With HSE06, we obtain for ordered Mg0.125Zn0.875O (P3m1, #156) a calculated energy band gap of 2.80 eV.
Calculations on Lu2Ni17 (P63/mmc, #194) with r2SCAN yield a calculated energy band gap of 0.00 eV.
Calculations on TiCoSi (Pnma, #62) with r2SCAN yield a maximum magnetic moment on an individual atom of 0.67 Bohr magnetons, a magnetization of 0.25 T, an absolute value of the spin polarization at EF of 16 % and an energy advantage of parallel spin alignment over the best alternative arrangement of 14 meV per magnetic atom.
Calculations on Ta3RhGe2C (Fd-3m, #227) with PBEsol yield a volumetric mass density of 13.54 g/cm3, a ΔE vs. competing phases of -11 meV/atom and a DOS at the Fermi level of 0.43 per eV per atom.
With r2SCAN, we obtain for the (101) surface of YInTiO5 (Pnma) a surface formation energy of 0.97 J m-2.
Calculations on TiAu2 (I4/mmm, #139) with r2SCAN yield a maximum magnetic moment on an individual atom of 0.65 Bohr magnetons, a magnetization of 0.00 T, an absolute value of the spin polarization at EF of 0.00 % and an energy advantage of parallel spin alignment over the best alternative arrangement of -18 meV per magnetic atom.
With r²SCAN+rVV10, we obtain for the (110) surface of LiRuRhSn (F-43m) a workfunction of 4.47 eV.
Calculations on Cd14TiSe16 (P-42m, #111) with r²SCAN+rVV10 yield a volumetric mass density of 5.45 g/cm3, a ΔE vs. competing phases of 31 meV/atom and an atomisation energy per atom of 2.90 eV/atom.
With r2SCAN, we obtain for CuSc16Ti14N28 (P2/m, #10) an atomic volume of 10.8 Å^3/atom.
With r²SCAN+rVV10, we obtain for NaDyS2 (R-3m, #166) (remark: 4f moments left out) a magnetization M of 0.00 μB per atom.
Calculations on the (111) facet of TiIr (Cmcm, #63) with r2SCAN yield a workfunction of 4.22 eV.
Calculations on BaMo3O10 (P21/c, #14) with r2SCAN yield a ΔHf of -2.36 eV/atom.
With r2SCAN, we obtain for the (102) facet of ZrAgH (P4/nmm, #129) a workfunction of 4.06 eV.
With r²SCAN+rVV10, we obtain for ZnGa2GeAs4 (P-42c) (face: (0 0 1)) an E_surf of the energetically most favourable (001) termination of 0.91 J m-2.
With r²SCAN+U+rVV10, we obtain for PdV2O6 (P-1) an atomic volume of 11.2 Å^3/atom.
With r2SCAN, we obtain for the (100) facet of Pd4AgHg3 (P4/mmm, #123) a workfunction of 4.51 eV.